At the r2SCAN + a Boltzmann size-effect model level, Ni2ScSi2 (I4/mmm) ((101) surface orientation, [010] transport direction, no grain boundaries, purely diffuse surface scattering) (remark: not checked against measurements; its bulk resistivity comes from a calculation that missed its lab check) shows a line resistivity at 295 K (5 nm CD, aspect ratio 1) of 48.0 μΩ·cm, a line resistivity at 295 K (10 nm CD, aspect ratio 1) of 34.0 μΩ·cm and a line resistivity at 295 K (20 nm CD, aspect ratio 1) of 27.0 μΩ·cm.
According to r2SCAN, an Al atom (bonded to 4 O at 1.76 to 1.87 Å; bonded to the added O; 3.2 Å into the amorphous Al2O3 from the electrode's outer plane) at interstitial O (2.1 Å into the amorphous Al2O3 from the electrode's outer plane) in a stack of amorphous Al2O3 between TiN(001) electrodes with 5.2 more O per nm² (remark: one small model of the interface; the stack has a lower, rebuilt form; includes a wider rearrangement of the stack; atoms move off their sites) has a net atomic charge of Al from Bader analysis of the ground state of 2.58 e and a change in the atom's electron count on creating its core hole, for bands within about 1 eV of the Fermi level of 0.00.
At the r2SCAN+rVV10//rev-vdW-DF2 level, cyclo[C(CH2CH3)CH2CH2CH2CH2CH]* + * → cyclo[C(CH2CH3)CH2CH2CH2CHCH]* + H* over Mo(110) (remark: not checked against measurements) shows an energy change of the surface reaction, each species adsorbed on its own of -0.65 eV.
At the r2SCAN molecular dynamics level, the N PKA in silicon nitride (Si3N4) (β-Si3N4 structure, PKA off the threefold axes with 3 Si neighbors, 182-atom supercell, 0 K, recoil direction ~3° from [11-20] and 60° from the direction to a bonded neighbor, impact parameter 1.4 Å with the N atom 2.5 Å ahead, single trajectory, PKA energy 24.8 eV) shows a potential energy increase ΔU with respect to the ideal lattice after 2.43 fs of 2.34 eV, a potential energy increase ΔU with respect to the ideal lattice after 3.66 fs of 4.21 eV, a potential energy increase ΔU with respect to the ideal lattice after 5.58 fs of 6.67 eV, a potential energy increase ΔU with respect to the ideal lattice after 7.63 fs of 8.79 eV, a potential energy increase ΔU with respect to the ideal lattice after 11.4 fs of 13.10 eV and a potential energy increase ΔU with respect to the ideal lattice after 17.85 fs of 14.24 eV.
At the PBE0-D3(BJ) on r2SCAN+rVV10 geometries level, one N2 molecule in compacted amorphous SiO2 (bottleneck geometry for a single cell: centre to nearest atom of the empty glass 1.66 Å, ring composition 8 Si and 8 O, shortest guest–glass separation N···O 2.49 Å) (remark: not checked against measurements; the glass is a bond-switching model) shows an energy barrier for permeation from the gas phase to the highest saddle point on the most favourable path through the glass of 1.81 eV and a diffusion energy barrier ΔE_diff (top of the easiest pathway through the glass, with the lowest-energy site as zero) of 1.92 eV.
According to r2SCAN-D4//ωB97X-D3(BJ), the reaction TaF2(NH2)(g) + e⁻ → TaF(NH2)⁻(g) + F(g) (remark: not checked against measurements; a ground state's spin is unsure) has a thermochemical threshold Eth(0 K) of 6.01 eV.
According to r2SCAN+rVV10//rev-vdW-DF2, adsorbed PO on Pt(111) (remark: the same calculation in rev-vdW-DF2 missed its lab check) has a formation energy (gas-phase references: H2O, PH3, H2) of -2.58 eV.
According to r2SCAN-D4//ωB97X-D3(BJ), the gas-phase dissociation IrOF → IrF + O (remark: not checked against measurements; includes a large, rough spin-orbit shift) has a BDE(0 K) of 6.05 eV.